a-InGaZnO₄ at a low density of 5.24 g/cm³, hydroxyl's O at interstitial H (charge +1); LAK with a full core hole on r²SCAN geometries (remark: such values missed their lab check; a learned potential made the glass; some sites aren't minima in HSE06; some sites include a lasting rearrangement of the glass); spread (1 s.d.) of the shift in the centre of gravity of the O K-edge absorption among 36 sites: 0.21 eV; average shift in the center of gravity of the O K-edge absorption relative to the same atom without the defect (5 sites with 1 Ga and 1 Zn nearest neighbors): 0.79 eV; O K-edge XAS centroid shift versus the same atom in the defect-free cell, averaged over 4 sites with 2 In neighbours: 0.81 eV; average shift in the center of gravity of the O K-edge absorption relative to the same atom without the defect (6 sites with 2 In and 1 Zn nearest neighbors): 0.77 eV; average shift in the center of gravity of the O K-edge absorption relative to the same atom without the defect (5 sites with 1 In and 1 Ga nearest neighbors): 0.98 eV; centroid shift of the O K-edge X-ray absorption, same atom with versus without the defect, mean over 3 sites bonded to 1 In, 1 Ga and 1 Zn: 0.78 eV
amorphous 3:1:1 indium-gallium-zinc oxide, O atom (of those within 4 Å) whose 1s level changes most at an O vacancy (charge +2); r²SCAN with a full core hole (remark: such values missed their lab check; a learned potential made the glass; some sites aren't minima in HSE06; some sites include a lasting rearrangement of the glass); spread (1 s.d.) of the shift in the centre of gravity of the O K-edge absorption among 34 sites: 0.15 eV; centroid shift of the O K-edge X-ray absorption, same atom with versus without the defect, mean over 5 sites bonded to 2 In, 1 Ga and 1 Zn: -0.17 eV; O K-edge XAS centroid shift versus the same atom in the defect-free cell, averaged over 4 sites with 3 In neighbours: -0.16 eV; O K-edge XAS centroid shift versus the same atom in the defect-free cell, averaged over 4 sites with 4 In neighbours: -0.16 eV; centroid shift of the O K-edge X-ray absorption, same atom with versus without the defect, mean over 5 sites bonded to 1 In, 1 Ga and 1 Zn: -0.06 eV
amorphous In-Zn oxide (In:Zn = 2:1), O atom (of those within 4 Å) whose 1s level changes most at an O vacancy (charge 0); r²SCAN with half a core hole (remark: such values missed their lab check; a learned potential made the glass; some sites may ionize in a larger cell; some sites aren't minima in HSE06; some sites include a lasting rearrangement of the glass); spread (1 s.d.) of the shift in the centre of gravity of the O K-edge absorption among 23 sites: 0.17 eV; O K-edge XAS centroid shift versus the same atom in the defect-free cell, averaged over 7 sites with 3 In neighbours: -0.18 eV; average shift in the center of gravity of the O K-edge absorption relative to the same atom without the defect (6 sites with 3 In and 1 Zn nearest neighbors): -0.17 eV; O K-edge XAS centroid shift versus the same atom in the defect-free cell, averaged over 5 sites with 4 In neighbours: -0.24 eV